Computed values

Co-Ir-Cu-In compound CoIrCu4In6 (space group C2/m) by r2SCAN+rVV10 => DOS within ~0.4 eV of E_F 0.333 states/eV per atom
TiRuSi (space group P-62m) by DFT-HSE06 (remark: doubtful: the average over energy may be far from the value at the Fermi level itself, and can even change the other way) => DOS within ~0.4 eV of E_F 0.388 states/eV per atom
Ni-Cu-Sn compound NiCuSn2 (space group Pmma) by DFT-HSE06 => DOS within ~0.4 eV of E_F 0.363 states/eV per atom
Zr7C3N4 (space group Cm), P substituting for N (site 2 of 4), 1 in 12 by N12 => DOS within ~0.4 eV of E_F 0.252 states/eV per atom
Ca-Cu-Au compound Ca6Cu2Au (space group P-31m) by OFR2 => DOS within ~0.4 eV of E_F 0.646 states/eV per atom
radium vanadium niobium oxide (Ra2VNbO6) (space group Fm-3m), neutral O vacancy (Vac_O), 30-atom cell by DFT-PBEsol (remark: not the ground state) => DOS within ~0.4 eV of E_F 0.313 states/eV per atom, near-E_F spin polarization 59.63 %, net μ_spin per cell 7.756 μ_B, maximum site-projected spin moment 1.752 μ_B
Ba2MgO6Sb (space group Fm-3m), neutral N interstitial (N_i), 30-atom cell by DFT-r2SCAN => DOS within ~0.4 eV of E_F 0.081 states/eV per atom
scandium iridium indium oxide (Sc2IrInO8) (space group Cmmm), neutral Li interstitial (Li_i), 24-atom cell by DFT-HSE06 => DOS within ~0.4 eV of E_F 0.187 states/eV per atom
AlC2GeNb4 (space group P-6m2), neutral Nb vacancy (VNb) (site 2 of 2), 32-atom cell by DFT-PBEsol => DOS within ~0.4 eV of E_F 0.463 states/eV per atom
CNb6P2 (space group C2/m), neutral Nb vacancy (VNb) (15-fold site), 27-atom cell by DFT-HSE06 => DOS within ~0.4 eV of E_F 0.336 states/eV per atom
magnesium aluminum boride (Mg3AlB8) (space group P6/mmm), neutral H interstitial (H_i), 48-atom cell by DFT-PBEsol => DOS within ~0.4 eV of E_F 0.169 states/eV per atom
C8NbSi7 (space group P-4m2), neutral Si vacancy (VSi) (site 3 of 3), 64-atom cell by GFN1-xTB (tight binding) => DOS within ~0.4 eV of E_F 0.307 states/eV per atom
BaRuIn3 (space group Pm-3m) by r2SCAN+SOC => DOS within ~0.4 eV of E_F 0.507 states/eV per atom
Ta-Ti-Cu-Ga compound Ta3TiCu6Ga2 (space group Cm) by DFT-PBEsol (remark: doubtful: it relaxed to a cell whose proportions differ from the given one's by over 8%) => DOS within ~0.4 eV of E_F 0.850 states/eV per atom, ΔH_mix relative to Ti2Cu3Ga (Cmmm) and Ta2Cu3Ga (Cmmm) 11.34 meV per atom
Sc2Hf2Ir3 (space group R-3m), Ag substituting for Ir (11-fold site), 1 in 21 by DFT-HSE06 => DOS within ~0.4 eV of E_F 0.248 states/eV per atom
Ni-Cu compound Ni5Cu7 (space group Pmm2), neutral Ni vacancy (VNi) (site 4 of 5), 48-atom cell by DFT-PBEsol => DOS within ~0.4 eV of E_F 1.036 states/eV per atom, near-E_F spin polarization -15.58 %, net μ_spin per cell 3.334 μ_B, maximum site-projected spin moment 0.353 μ_B
hafnium zirconium oxide (Hf5ZrO6) (space group P-6) by optB86b-vdW => DOS within ~0.4 eV of E_F 0.059 states/eV per atom
Ba-Sr-Ca-Mg compound Ba6SrCa5Mg4 (space group C2/m) by DFT-r2SCAN => DOS within ~0.4 eV of E_F 1.124 states/eV per atom, ΔH_mix relative to Ba3Sr3Mg2 (Immm) and Ba3Ca3Mg2 (Immm) 0.314 meV per atom
fluorite-type PtSn2 (space group Fm-3m), V substituting for Sn, 1 in 16 by DFT-r2SCAN => DOS within ~0.4 eV of E_F 0.368 states/eV per atom, near-E_F spin polarization 19.49 %, net μ_spin per cell 2.463 μ_B, maximum site-projected spin moment 2.370 μ_B
Ir-Al compound IrAl3 (space group P63/mmc), substitutional Pd impurity at the Ir site (PdIr), 25% Pd by PBEsol+SOC => DOS within ~0.4 eV of E_F 0.267 states/eV per atom
CaPd2GeSi (space group P4/nmm), neutral Pd vacancy (5-fold site), 30-atom cell by r2SCAN+SOC => DOS within ~0.4 eV of E_F 0.447 states/eV per atom
Be17Zr2 (space group R-3m), Y substituting for Zr, 1 in 4 by DFT-r2SCAN => DOS within ~0.4 eV of E_F 0.156 states/eV per atom
YSi2 (space group P6/mmm), Li substituting for Si, 1 in 16 by DFT-HSE06 => DOS within ~0.4 eV of E_F 0.401 states/eV per atom
ordered In0.5Ga0.5Sb (space group R3m), neutral Ga-on-In antisite (GaIn) (site 2 of 2), 32-atom cell by DFT-r2SCAN => DOS within ~0.4 eV of E_F 0.051 states/eV per atom
cadmium tin zinc oxide (CdSn6ZnO8) (space group Pm), neutral O vacancy (VO) (site 6 of 8), 32-atom cell by r2SCAN+D3(BJ) => DOS within ~0.4 eV of E_F 0.109 states/eV per atom
niobium boride (NbB2) (space group P-3m1), substitutional W impurity at the Nb site (WNb), 1 in 18 by DFT-HSE06 => DOS within ~0.4 eV of E_F 0.296 states/eV per atom
S2Se2SnV (space group Pm) by LAK => DOS within ~0.4 eV of E_F 0.300 states/eV per atom, near-E_F spin polarization 71.56 %, maximum site-projected spin moment 1.302 μ_B
VRh3 (space group Pm-3m), W substituting for V, 1 in 8 by DFT-PBEsol => DOS within ~0.4 eV of E_F 0.728 states/eV per atom
barium iron nickel phosphide (BaFeNiP2) (space group C2), neutral Ba vacancy (VBa), 30-atom cell by r2SCAN+rVV10 => DOS within ~0.4 eV of E_F 0.491 states/eV per atom, net μ_spin per cell 0.000 μ_B, maximum site-projected spin moment 2.392 μ_B
Mo3S6Se2Ti (space group Pm), neutral Ti-on-Mo antisite (TiMo) (site 3 of 3), 24-atom cell by r2SCAN+rVV10 => DOS within ~0.4 eV of E_F 0.519 states/eV per atom
Ta-Mn-Pt compound TaMnPt2 (space group P4/mmm), neutral Mn-on-Ta antisite (MnTa), 32-atom cell by DFT-r2SCAN => DOS within ~0.4 eV of E_F 0.371 states/eV per atom, near-E_F spin polarization -56.69 %, net μ_spin per cell 23.52 μ_B, maximum site-projected spin moment 4.179 μ_B
zirconium gallium antimonide (Zr2GaSb3) (space group P-4m2), substitutional W impurity at the Zr site (WZr), 1 in 8 by DFT-r2SCAN => DOS within ~0.4 eV of E_F 0.334 states/eV per atom